DFT results

We ran r2SCAN+rVV10 on a neutral Bi atom on Ge's site in H-covered Ge(001)-2×1 (surface cell area 1.28 nm²) (remark: a structure isn't fully relaxed) and found that its mean Bi–host bond distance with Bi in the 2nd atomic layer is 2.74 Å.